crystal  symmetry  system  theory  remark  principal ²⁷Al hyperfine coupling of smallest magnitude [MHz]  intermediate-magnitude principal value of the ²⁷Al hyperfine tensor [MHz]  largest-magnitude principal value of the ²⁷Al hyperfine tensor [MHz]
wurtzite AlN  P63mc  Mg on Al's site next to Mg on Al's site, charge 0, spin 1, about Cs symmetry, nucleus: Al with 4 N at 1.89 to 1.90 Å, 5.76 Å from the atom with the most spin  HSE06  the isotropic part lacks core polarization  4.00  4.05  4.80
α-alumina  -  Rh in an interstitial position, charge +2, spin 1/2, about Ci symmetry, nucleus: Al with 6 O at 1.82 to 1.99 Å, 3.73 Å from the atom with the most spin, mean of 2 alike  HSE06  the isotropic part lacks core polarization  5.69  5.98  9.17